Computed values

compound	symmetry	method	result
BaPdF5	C2/c	r2SCAN	electron mass parallel to the c-axis 0.32 m₀; electron mass parallel to the b-axis 26 m₀; electron effective mass m* parallel to the reciprocal axis a* 50 m₀
tetragonal Ca1 Mg3 Y2	P4/mmm	r2SCAN	real permittivity ε′ at 633 nm -3.7; dielectric loss factor ε″ at 633 nm wavelength 14
CaBe2Ge2-type SmNi2As2	-	r2SCAN	intensity reflection coefficient at 450 nm 48 %; intensity reflection coefficient at 550 nm 50 %; intensity reflection coefficient at 633 nm 48 %; intensity reflection coefficient at 650 nm 48 %
monoclinic Ga3 N3 Ti4 Zr2	C2/c	r2SCAN	⟨q_Bader⟩(Zr) 1.52 e; ⟨q_Bader⟩(Ti) 1.44 e; ⟨q_Bader⟩(Ga) -1.04 e; ⟨q_Bader⟩(N) -1.90 e